optB88-vdW//r2SCAN+rVV10 run on amorphous HfO2 with 6.7 OH per 100 Å² of surface, (cyclopentadienyl)tris(dimethylamido)hafnium adsorbed on a full inhibitor layer of ethanol (bound by EtOH + OH* → C2H5O* + H2O; 5.9 per nm²), A = 1.19 nm² per cell (remark: not checked against measurements; one patch of a glass that a learned potential made) finished: adsorption energy for molecular (undissociated) adsorption, negative if favorable = -1.06 eV